CsRbSbF5 (No. 38)
functional: DFT (r2SCAN)
formation enthalpy: -2.83 eV per atom